First-principles data

Calculations on MnP-type CrP (space group Pnma, no. 62) (+1.5% (001) biaxial strain) with LDA (VWN) yield a density of states N(E) averaged over approximately EF ± 0.2 eV of 0.829 states/eV per atom.
With WC, we obtain for AlSn (space group P-6m2) a density of states N(E) averaged over approximately EF ± 0.2 eV of 0.411 states/eV per atom.
With PBE, we obtain for ZrRuBi (space group P-62m, no. 189) (at 2 GPa) a density of states N(E) averaged over approximately EF ± 0.2 eV of 0.665 states/eV per atom.
Calculations on AuAl (space group Fd-3m, no. 227) with SCAN yield a density of states N(E) averaged over approximately EF ± 0.2 eV of 0.536 states/eV per atom and an average vF of 7.847 10⁵ m/s.
With LAK, we obtain for HfTiIr2Si4 (space group Pm, no. 6) a density of states N(E) averaged over approximately EF ± 0.2 eV of 0.480 states/eV per atom.
Calculations on HfRh3 (space group Pm-3m, no. 221) (-1.2% (001) biaxial strain) with AM05 yield a density of states N(E) averaged over approximately EF ± 0.2 eV of 0.877 states/eV per atom, an average vF of 4.368 10⁵ m/s, a strain-induced change in total energy of 5.047 meV per atom and an average of the two in-plane principal stresses (tension taken as positive) of -4.612 GPa.
Calculations on ThSi (space group P63/mmc, no. 194) (uniaxial strain ε = +1.5% along [0001]) with r2SCAN yield a density of states N(E) averaged over approximately EF ± 0.2 eV of 0.177 states/eV per atom, an average vF of 3.422 10⁵ m/s, a strain-induced change in total energy of 4.117 meV per atom and a uniaxial stress (tension positive) of 2.570 GPa.
With PBEsol, we obtain for HfWN2 (space group P-6m2, no. 187) a density of states N(E) averaged over approximately EF ± 0.2 eV of 0.332 states/eV per atom, an average vF of 2.747 10⁵ m/s, a VRH shear modulus G of 165.8 GPa, a Hill-averaged Young's modulus of 424.4 GPa, an elastic stiffness constant C11 of 578.4 GPa and an elastic stiffness constant C12 of 208.7 GPa.
Calculations on Bi2RuFeO6 (space group R3, no. 146) with PBEsol yield a density of states N(E) averaged over approximately EF ± 0.2 eV of 0.675 states/eV per atom, a spin polarization ratio near the Fermi energy of 21.64 % and a maximum local spin moment of 3.599 μ_B.
Calculations on InAlPBi (space group R3m, no. 160) (-1.5% (0001) biaxial strain) with PBEsol (remark: doubtful) yield a density of states N(E) averaged over approximately EF ± 0.2 eV of 0.033 states/eV per atom.
With PBE, we obtain for Pd2GeSi (space group Pmn21) (+3% uniaxial strain along [010], other dimensions held) a density of states N(E) averaged over approximately EF ± 0.2 eV of 0.261 states/eV per atom, a strain-induced change in total energy of 7.658 meV per atom and a uniaxial stress (tension positive) of 5.225 GPa.
Calculations on ZrVC2 (space group R-3m, no. 166) (uniaxial strain ε = -1.2% along [11-20]) with LDA (VWN) yield a density of states N(E) averaged over approximately EF ± 0.2 eV of 0.452 states/eV per atom and an average vF of 3.939 10⁵ m/s.
With PBEsol, we obtain for Ti2HfMoSi4 (space group Pmm2) (at 2 GPa) (remark: doubtful) a density of states N(E) averaged over approximately EF ± 0.2 eV of 0.636 states/eV per atom.
Calculations on RePtS4 (space group P2/m, no. 10) with r2SCAN yield a density of states N(E) averaged over approximately EF ± 0.2 eV of 0.497 states/eV per atom.
Calculations on rock-salt HgTe (at 0.5 GPa) with WC yield a density of states N(E) averaged over approximately EF ± 0.2 eV of 0.537 states/eV per atom, an average vF of 8.064 10⁵ m/s and a ΔH relative to P3221 of -2.12 meV per atom.
With r2SCAN, we obtain for CoNiSi2 (space group Pmn21) (+2% biaxial strain in the (001) plane, other dimensions held) a density of states N(E) averaged over approximately EF ± 0.2 eV of 0.325 states/eV per atom.
With WC, we obtain for NaCl-type LuN (-0.8% (001) biaxial strain) a density of states N(E) averaged over approximately EF ± 0.2 eV of 0.047 states/eV per atom.
Calculations on a sheet of NbWS4 (εyy = +2%, other strain components zero, y in-plane and ⊥ shortest lattice vector) with PBEsol yield a density of states N(E) averaged over approximately EF ± 0.2 eV of 0.438 states/eV per atom, a strain-induced change in total energy of 4.194 meV per atom and a uniaxial stress (tension positive) of 2.423 N/m.
With PBE, we obtain for Sn3Ge3Si4 (space group Imm2, no. 44) (-0.75% (001) biaxial strain) a density of states N(E) averaged over approximately EF ± 0.2 eV of 0.086 states/eV per atom, a strain-induced change in total energy of 1.046 meV per atom and an average of the two in-plane principal stresses (tension taken as positive) of -0.799 GPa.
With rev-vdW-DF2, we obtain for MoReSe4 (space group P-6m2, no. 187) a density of states N(E) averaged over approximately EF ± 0.2 eV of 0.592 states/eV per atom, a spin polarization ratio near the Fermi energy of 9.97 % and a maximum local spin moment of 0.285 μ_B.
With LDA, we obtain for CdZnO2 (space group P4/nmm, no. 129) (constrained to the SnZnO2 lattice) a density of states N(E) averaged over approximately EF ± 0.2 eV of 0.278 states/eV per atom.
Calculations on breithauptite (NiSb) (space group P63/mmc) (+1.5% biaxial strain in the (0001) plane) with TPSS yield a density of states N(E) averaged over approximately EF ± 0.2 eV of 0.603 states/eV per atom and an average vF of 6.024 10⁵ m/s.
Calculations on cubic ReO3 (+2% strain along [001], no Poisson relaxation) with PBEsol (remark: doubtful) yield a density of states N(E) averaged over approximately EF ± 0.2 eV of 0.228 states/eV per atom.
Calculations on Ni3HgC (space group Pm-3m, no. 221) with revPBE yield a density of states N(E) averaged over approximately EF ± 0.2 eV of 0.811 states/eV per atom.
Calculations on HfZrN2 (space group P-6m2) (-3% biaxial strain in the (0001) plane) with rSCAN yield a density of states N(E) averaged over approximately EF ± 0.2 eV of 0.281 states/eV per atom.
With LDA (VWN), we obtain for CoCu2Ni (space group Cm, no. 8) a density of states N(E) averaged over approximately EF ± 0.2 eV of 0.967 states/eV per atom, an average vF of 2.529 10⁵ m/s, a spin polarization ratio near the Fermi energy of -62.39 % and a maximum local spin moment of 1.550 μ_B.
Calculations on NiSe (space group P42/mmc, no. 131) with PBEsol yield a density of states N(E) averaged over approximately EF ± 0.2 eV of 0.404 states/eV per atom and an average vF of 2.490 10⁵ m/s.
With vdW-DF-C09, we obtain for CoI2 (space group C2/m, no. 12) a density of states N(E) averaged over approximately EF ± 0.2 eV of 1.143 states/eV per atom, a spin polarization ratio near the Fermi energy of -23.21 % and a maximum local spin moment of 1.636 μ_B.
Calculations on PtSn4 (space group Ccce) (+1.5% biaxial strain in the (001) plane) with r2SCAN (remark: doubtful) yield a density of states N(E) averaged over approximately EF ± 0.2 eV of 0.330 states/eV per atom and a strain-induced change in total energy of 4.073 meV per atom.
With vdW-DF-cx, we obtain for AlB2-type ScZn2 (at 3 GPa) a density of states N(E) averaged over approximately EF ± 0.2 eV of 0.682 states/eV per atom and an average vF of 4.779 10⁵ m/s.
With PBE, we obtain for LuZrPt4 (space group F-43m, no. 216) a density of states N(E) averaged over approximately EF ± 0.2 eV of 0.644 states/eV per atom.
Calculations on TiNbCN (space group P4/mmm, no. 123) with r2SCAN yield a density of states N(E) averaged over approximately EF ± 0.2 eV of 0.376 states/eV per atom and an average vF of 7.354 10⁵ m/s.